First-principles data

At the PBE level, hcp vanadium (No. 194) shows a density of 6.079 g/cm³, a mean distance to the nearest neighbour of 2.620 Å, a lattice constant a of 2.620 Å, a lattice constant c of 4.681 Å and a mean distance from the V site to its 12 nearest neighbours of 2.703 Å. Experimentally, V (Im-3m) has a density of 6.022 g/cm³ (single crystal, 293 K).